First-principles data

With TPSS, we obtain for the (11-20) surface of AlBN2 (space group P3m1) (5.7 Å film) an IP of 5.05 eV. Calculations on Ti2CTe2 (space group I4/mmm) with r2SCAN+rVV10 yield an electronic density of states near the Fermi level (within about 0.2 eV) of 0.650 states/eV per atom. With DFT-PBEsol, we obtain for a (100)-oriented surface of pyrite PdSe2 (slab thickness = 9.5 Å) a mean NN distance of 2.450 Å, a slab thickness between the outermost nuclei of 7.708 Å and a smallest interatomic separation of 2.387 Å. Calculations on a two-dimensional structure of InSbSeTe2 (space group R3m) (1L nanosheet) with PBE+D3(BJ) (remark: doubtful) yield an E_vac − E_CBM of 4.90 eV. With PBE+D3(BJ), we obtain for a neutral Cl vacancy in beta-MgCl2 (space group P-3m1) (27-atom cell) a mean outward displacement of first-shell atoms from the defect site of -0.042 Å and a largest host-atom relaxation distance of 0.072 Å. Calculations on MgCo2S4 (space group Fd-3m) with DFT (LDA) yield a volume per atom of 15.8 Å^3/atom. With revPBE, we obtain for a two-dimensional structure of ZrSnS4 (space group P2/m) (3 monolayers) (remark: doubtful: the gap is so narrow that the bands may be crossed or inverted) a calculated band-gap energy of 0.11 eV. With PBE+D3(BJ), we obtain for a (100)-oriented surface of Ga3N2As (space group I-4m2) (slab thickness = 3.5 Å) an electronic density of states near the Fermi level (within about 0.2 eV) of 0.104 states/eV per atom. Calculations on an As_C center in a sheet of C (on 1 of 54 sublattice sites) with DFT-PBE yield a work function of 4.29 eV. Calculations on Mo3CoB3 (space group Cmcm) with MACE-MPA-0 (machine-learned potential) yield an enthalpy of formation of -0.51 eV atom⁻¹. Calculations on CdMnSSe (space group R3m) with DFT-PBEsol (remark: not the ground state) yield an enthalpy of formation of -0.38 eV atom⁻¹. Calculations on a (110)-oriented surface of MgAgAs-type LuNiSb (slab thickness = 4.4 Å) with DFT-PBEsol yield an IP of 3.56 eV. Calculations on Cd2Zn2TeSe3 (space group R3m) with Stillinger-Weber (force field) yield a GH of 28.44 GPa, a Young's modulus E in the Hill approximation of 73.56 GPa, an elastic modulus C11 of 105.0 GPa, an elastic modulus C12 of 42.08 GPa, an elastic modulus C13 of 35.64 GPa and an elastic modulus C33 of 97.56 GPa. With DFT (r2SCAN), we obtain for a (100)-oriented surface of AuPS4 (space group I-4) (slab thickness = 9.8 Å) a calculated band-gap energy of 0.81 eV. With r2SCAN+rVV10, we obtain for a two-dimensional structure of tungstenite (WS2) (space group P6_3/mmc) (2 monolayers) a calculated direct band gap of 1.934 eV. As measured, bulk WS2 (P63/mmc) has a smallest direct gap of 1.98 eV (300 K, A exciton transition energy, exciton binding not added). With DFT-PBEsol, we obtain for phenacite-type Ge3N4 a calculated band-gap energy of 1.69 eV. With r2SCAN+D3(BJ), we obtain for a two-dimensional structure of LiAuI4 (space group P2_1/c) (1L nanosheet) a calculated direct band gap of 1.090 eV. With rev-vdW-DF2, we obtain for a sheet of BAs (space group P63/mmc) (1 layer) a directionally averaged hole effective mass (harmonic mean) of 0.157 m₀. With r2SCAN+D3(BJ), we obtain for Mo2SSe2Te (space group P3m1) a lattice parameter along the a axis of 3.323 Å and a c of 26.23 Å. Calculations on a (010)-oriented surface of orthorhombic PbF2 (slab thickness = 5.8 Å) with DFT (r2SCAN) yield an E_vac − E_CBM of 1.50 eV. With DFT (r2SCAN), we obtain for a (111)-oriented surface of fluorite-type Al2Cu (slab thickness = 6.6 Å) a surface energy σ of 1.39 J/m2. Calculations on Be6Te5S (space group Cm) with DFT-PBEsol yield a compression modulus of 65 GPa. With DFT-PBEsol, we obtain for a (110)-oriented surface of cubic GaSb (slab thickness = 8.6 Å) an IP of 4.56 eV. Measurements on the (110) surface of GaSb (F-43m) find an ionisation energy of 4.76 eV (single crystal, (110) face, photoelectric threshold). Calculations on NaLiGe2Ta2O10 (space group C2) with DFT-PBEsol yield a calculated density of 5.800 g/cm³, a mean NN distance of 1.854 Å, a lattice parameter along the a axis of 6.618 Å, a lattice constant b of 8.978 Å, a c of 7.383 Å and a conventional unit cell angle β of 114.5 °.